crystal  functional  Ir height above the topmost atoms of the clean surface [Å]  off-center displacement of Ir [Å]  d_min(Ir–Si) [Å]  d_min(Ir–Mo) [Å]  q_Bader(Ir) [e]  maximum relaxation distance of any host atom [Å]
hexagonal MoSi2(10-11) surface (Si-terminated) containing one Ir-on-Mo point defect at a depth of 4.6 Å  rev-vdW-DF2  -4.64  0.10  2.56  3.10  -1.15  0.13